Calculated properties

With HSE06 ΔSCF on r²SCAN+rVV10 geometries, we obtain for an O atom (in C2CoNO3; bonded to C; one of 2 alike) of the adsorbed product of the step Co(CO)3(NO) → Co(CO)2(NO)* + CO on β-Si3N4(0001) (6.0 NH2/nm², 6.0 NH/nm²) (surface coverage 0.67 nm⁻²) (remark: its lab check passed, but had no case like this; the product may have lower forms; less sure, as electrons probably drifted into a level that the hole pulls down) an O 1s core ionization energy (relative to the vacuum level of the surface with no adsorbate, calibrated using one experimental peak) of 537.45 eV. With BEEF-vdW on rescaled rev-vdW-DF2 geometries, we obtain for TiN(100) with one N at 4.3 Å depth replaced by Ni (remark: the same calculation in rev-vdW-DF2 missed its lab check on pure metals) a substitution energy (Ni taken from ferromagnetic solid Ni, N returned to gaseous NH3 minus 3/2 H2) of 4.30 eV. With PBE0-D3(BJ)/SMD//B3LYP-D4, we obtain for the aqueous cleavage of the Si-O bond of Si(OH)2-O in the ring Si(OH)2O(SiH2O) (a cluster model of strained SiO2) by HO2⁻ (keeping its O-O bond) (3 further explicit waters, etchant at 1 mol/L, associative path) (remark: this method missed its lab check) a free energy of the pre-reaction complex with respect to the isolated reactants at 25 °C of -28.0 kJ mol⁻¹, a Gibbs free energy change at 25 °C from the separated reactants to transition state 1 (Si-O bond-forming step) of 9.7 kJ mol⁻¹, a free energy of the adduct intermediate relative to the isolated reactants at 25 °C of -44.4 kJ mol⁻¹, a ΔG(isolated reactants → transition state 2) for cleavage of the Si–O bond at 25 °C of -39.4 kJ mol⁻¹ and a relative Gibbs energy of the post-reaction complex (25 °C, separated reactants as zero) of -97.0 kJ mol⁻¹. Calculations on an In atom (bonded to 5 O; 3.92 Å from the defect) at an O vacancy holding two H (charge +2; as one H on metal and a hydroxyl; the missing O was bonded to 3 In and 1 Zn; nearest metals In at 2.1 Å, In at 2.3 Å, Zn at 2.3 Å, In at 2.6 Å and Ga at 3.3 Å) in amorphous indium gallium zinc oxide with an atomic ratio of In:Ga:Zn = 4:1:1 with r2SCAN meta-GGA (remark: such values missed their lab check, which had only other elements; a learned potential made the glass) yield a C_Q (e²qQ/h) of ¹¹⁵In of -106 MHz and an asymmetry parameter η of the electric field gradient tensor of 0.55. With HSE06 ΔSCF on r²SCAN+rVV10 geometries, we obtain for an O atom (bonded to Ru; accepting an H bond from O) of intact adsorbed RuO4 on hydroxylated (-111) surface of monoclinic HfO2 (2.3 terminal OH/nm², 2.3 bridging OH/nm², 2.3 H2O/nm²) (surface coverage 0.76 nm⁻²) (remark: its lab check passed, but had no case like this; a bond of the surface opens; less sure, as electrons probably drifted into a level that the hole pulls down) an O 1s core ionization energy (relative to the vacuum level of the surface with no adsorbate, calibrated using one experimental peak) of 535.64 eV and an O 1s binding energy shift relative to the substrate peak of 0.92 eV. Calculations on an In atom (bonded to 5 O; 2.18 Å from the defect) at an O vacancy holding one H (charge -1; as H on metal; the missing O was bonded to 4 In; nearest metals In at 1.7 Å, In at 1.8 Å, In at 2.2 Å, In at 2.4 Å and Zn at 3.2 Å) in amorphous indium gallium zinc oxide with an atomic ratio of In:Ga:Zn = 5:1:3 with r2SCAN meta-GGA (remark: such values missed their lab check, which had only other elements; a learned potential made the glass; it may ionize in a larger cell; metals trap two of the electrons, and in HSE06 such forms are almost never as stable as charge +1) yield a C_Q (e²qQ/h) of ¹¹⁵In of 193 MHz and an asymmetry parameter η of the electric field gradient tensor of 0.07. With HSE06 hybrid DFT, we obtain for an Au substitutional on Si in α-quartz silicon(IV) oxide in P3221 (most favourable atomic arrangement for each defect charge) (remark: depends on the cell's size; not checked against measurements) a ∂(ε(0/-1) − E_VBM)/∂P of 70 meV/GPa and a d(EC − ET)/dp, 0/-1 level of 35 meV/GPa. Calculations on a single Zr adatom on free-standing graphene with a divacancy whose reconstruction gives three five-membered and three seven-membered rings with rev-vdW-DF2 on r²SCAN+rVV10 geometries (remark: not checked against measurements; a trap on the path costs more to leave; assumes that the spin changes freely) yield a through-sheet diffusion barrier from where the atom lands of 3.98 eV. Calculations on the decomposition of NbI5* to NbI4* + I* over silicon-terminated NbSi2(10-12) with preadsorbed chlorine (7.8 atoms/nm²) (A = 1.53 nm²) with RPBE//rev-vdW-DF2 (remark: the layer has a lower arrangement that the search missed; the surface itself rearranges; counts from the reactant's rearranged layer; the top may be too high, as its layer is in a higher form than the reactant's; any barrier to entering the layer is left out; no saddle, as the path falls straight to the products) yield an E_max(proposed path) − E(gas-phase reactant) of 0.77 eV. Calculations on a Ga atom (bonded to 5 O; 3.72 Å from the defect) at interstitial H (charge -1; as H on metal; nearest metals Ga at 1.7 Å, Ga at 1.9 Å, Ga at 2.7 Å, Ga at 3.3 Å and Ga at 3.4 Å) in amorphous Ga-Zn oxide (Ga:Zn = 5:1) with r2SCAN meta-GGA (remark: not checked against measurements; a learned potential made the glass; usually not the lowest form at this charge; without the cell's charged background, about 0.2 eV higher per unit of positive charge; with the core hole its sign may differ) yield a ΔEB(Ga 1s, initial state) with respect to the pristine-film Ga average of -0.21 eV and a ΔEB(Ga 1s, initial state) with respect to the same site in the defect-free cell of 0.02 eV. Calculations on the Li-Mg pair (Li_Ga–Mg_Ga) in hexagonal gallium mononitride (charge -1, spin 1, about Cs symmetry, nucleus: Ga with 4 N at 1.92 to 1.96 Å, 5.13 Å from the atom with the most spin) with PBEsol on HSE06 geometries yield an e²qQ/h for ⁶⁹Ga of 8.40 MHz and a net unpaired spin inside the atomic Voronoi polyhedron of 0.001 electrons. With r²SCAN+rVV10, we obtain for the reaction PH3(g) → PH2* + H* (dissociative adsorption; PH2 goes to the In atom and H to the Sb atom) at two bonded surface atoms (bare In and bare Sb) on clean InSb(110) surface (surface supercell of 1.80 nm²) (remark: not checked against measurements) an adsorption energy prior to reaction, negative for binding of -0.66 eV and a reaction energy relative to the separated reactants of -0.22 eV. With LDA + Landauer transport, we obtain for Mo at the Σ3 (112)[1-10] symmetric tilt grain boundary in fcc Cu (substituting for Cu, 3.19 solute atoms per nm²) (remark: the same calculation in r2SCAN missed its lab check on pure metals' clean boundaries; what a magnetic solute adds depends strongly on the functional; the functionals differ on the solute's moment; may not be converged; its magnetic state is unsure) a solute contribution to the specific grain boundary resistance of 0.999 fΩ m², an ASR (area-specific resistance) of 1.10 fΩ m², a 1 − T̄ (T̄ = mean electron transmission probability) of 55.4 % and a ballistic Landauer conductance per unit area of 0.5038 ×10¹⁵ S/m². With HSE06 hybrid DFT, we obtain for Mg on Si's site next to S on C's site in 4H-SiC in P63mc (in its lowest form at each charge) (remark: not checked against measurements) a formation energy change ΔE_form at the VBM for defect charge +1 and a -1.5% hydrostatic change in cell volume of 336 meV, a formation energy change ΔE_form at the VBM for defect charge +1 and a +1.5% hydrostatic change in cell volume of -331 meV, a formation energy at -2% (001) biaxial strain relative to the unstrained crystal, charge state +1, Fermi level at the valence band maximum of 1010 meV, a formation energy at +2% (001) biaxial strain relative to the unstrained crystal, charge state +1, Fermi level at the valence band maximum of -843 meV, a formation enthalpy change of the defect in charge state +1 with uniaxial loading along [100] to -1% strain, preferred orientation, Fermi energy at the valence-band edge of 223 meV and a formation enthalpy change of the defect in charge state +1 with uniaxial loading along [100] to +1% strain, preferred orientation, Fermi energy at the valence-band edge of -187 meV. With DD-PBE0 on HSE06 geometries, we obtain for the Ti-vacancy pair (Ti_Mg–V_O) in magnesium monoxide in Fm-3m (charge +1, spin 1/2, about C2v symmetry, nucleus: Mg with 5 O at 2.06 to 2.10 Å, 4.23 Å from the atom with the most spin) a magnesium-25 quadrupole coupling constant eQV_zz/h of 3.43 MHz and a net unpaired spin inside the atomic Voronoi polyhedron of -0.017 electrons. Calculations on an O vacancy with added 2 H near the interface of Hf0.5Zr0.5O2/SiO2 on Si(001) (0.1 Å into a-Hf0.5Zr0.5O2 from interface 2 (first SiO2-Hf0.5Zr0.5O2 interface)) with r2SCAN meta-GGA (remark: one site in one model; includes a wider rearrangement of the stack; not checked against measurements) yield a binding energy (positive if bound) relative to 2 separate atoms of interstitial H 4.8 Å into the amorphous Hf0.5Zr0.5O2 (Fermi level at the CBM of Si) of 0.37 eV.